Q: What does DFT-HSE06 give for CaSb2O4 (space group I4/mmm)?
A: The electron effective mass is 0.30 m_e.

Task: estimate the DFT (LDA) result for U2RuGa8 (space group P4/mmm) (+2.4% uniaxial strain along [001]) (remark: not the ground state; doubtful).
Answer: energy relative to the unstrained cell 4.077 meV/atom and uniaxial stress, positive in tension 3.052 GPa

Task: estimate the DFT-HSE06 result for CuBGeS4 (space group I-4).
Answer: computed smallest direct gap 2.980 eV

Q: What does rev-vdW-DF2 give for VPt2S6 (space group P-3m1) (at 4 GPa)?
A: The magnetic moment is 0.13 μB/atom.

Q: What does PBEsol+DMFT give for Ni2Ge (space group P63/mmc)?
A: The largest lasting moment of a d shell in the paramagnet is 0.086 μB, the largest instantaneous moment of a d shell is 0.995 μB and the mass enhancement of the quasiparticles is 1.360.

Q: What does TASK give for Ac2SeTeCl2 (space group P-3m1)?
A: The hole mass (harmonic mean over directions) is 0.437 m_e.

Task: estimate the HSE06+D3 result for C20H16Br2 (space group P-1) (+1.5% biaxial strain in the (001) plane).
Answer: computed smallest direct gap 4.394 eV, energy relative to the unstrained cell -0.035 meV/atom and mean in-plane stress, positive in tension 0.214 GPa

Task: estimate the DFT-HSE06 result for PbCdF4 (space group P4/mmm) (at 20 GPa).
Answer: computed smallest direct gap 5.421 eV

Q: What does DFT (LDA) give for Cu4ZrS4 (space group I-42m) (remark: doubtful: it includes the strain energy of another functional's geometry)?
A: The formation energy is -0.66 eV/atom.

Q: What does PBEsol+DMFT give for Nb2MnAu9 (space group P4/mmm)?
A: The largest lasting moment of a d shell in the paramagnet is 3.827 μB and the largest instantaneous moment of a d shell is 3.889 μB.

Q: What does MS0 give for ordered Ge0.5Si0.5O2 (space group Fdd2) (+1.5% uniaxial strain along [001])?
A: The computed smallest direct gap is 5.002 eV.

Q: What does DFT-r2SCAN give for IrPd (space group I41/amd) (on the lattice of IrNi)?
A: The elastic constant C13 is 456.9 GPa, the elastic constant C33 is 801.7 GPa, the elastic constant C44 is 259.1 GPa, the Poisson's ratio (Hill average) is 0.332, the longitudinal speed of sound in a polycrystal is 6.624 km/s and the transverse speed of sound in a polycrystal is 3.320 km/s.

Q: What does rVV10 give for Mg4S2I3Br (space group Cm)?
A: The bulk modulus is 29 GPa.

Q: What does DFT-PBEsol give for Ag2CdZn3Ga2S8 (space group P1) (-1.5% uniaxial strain along [010])?
A: The electron effective mass is 0.15 m_e.

Task: estimate the DFT-r2SCAN result for Al (space group Fm-3m) (+3.38% shear strain between [001] and [110]).
Answer: density of states within about 0.2 eV of the Fermi level 0.348 states/eV per atom, mean Fermi velocity 15.38 10⁵ m/s, energy relative to the unstrained cell 3.294 meV/atom and shear stress 2.271 GPa

Q: What does rev-vdW-DF2 give for CN6O (space group Pnma)?
A: The onset of strong absorption (10 per μm) is 3.643 eV, the reflectance at 589 nm is 12.53 %, the refractive index at 589 nm is 2.096, the extinction coefficient at 589 nm is 0.000, the refractive index at 193 nm is 1.314 and the extinction coefficient at 193 nm is 1.746.